According to hybrid DFT (HSE06), Sr3IO7 in Cm has a maximum absolute site-projected moment within O spheres of 0.85 μB.